Computed values

formula & symmetry & functional & computed electronic band gap [eV] \\
\hline
mercury(II) molybdate (HgMoO4) & P2/c, no. 13 & HSE06 & 2.93 \\
SnTi2O6 & P-31m, no. 162 & DD-RSH-CAM with spin-orbit coupling & 4.37 \\